Calculated properties

AgAlSnSe4 (I-4)
functional: HSE06+D3
magnetic moment: 0.00 μB per atom

Ga4Co4Ca3 (I-43m)
functional: r2SCAN meta-GGA
shear modulus: 41 GPa
Young's modulus: 103 GPa

gold monocyanide (P6mm)
functional: r²SCAN+rVV10
magnetic moment: 0.00 μB per atom

Ag3Ca5 (I4/mcm)
functional: r2SCAN meta-GGA
shear modulus: 13 GPa
Young's modulus: 35 GPa

zinc titanium nitride (Pna21), temperature: 300, carriers: electrons, doping: 19
functional: AMSET in r²SCAN
mobility of electrons at 300 K by AMSET: 80 cm²/(V s)
Seebeck coefficient with 10¹⁹ electrons per cm³ at 300 K by AMSET: -322 μV/K
peak power factor with electrons at 300 K by AMSET: 12.1 μW/(cm K²)

InMoTi2 (Fm-3m)
functional: r2SCAN meta-GGA
shear modulus: 42 GPa
Young's modulus: 114 GPa

TiSnO4 (P-421m)
functional: r2SCAN meta-GGA
density: 5.67 g/cm³
cohesive energy: 5.79 eV/atom

(021)-oriented C49 hafnium digermanide surface
functional: r2SCAN meta-GGA
adsorption energy of H by r2SCAN: -0.12 eV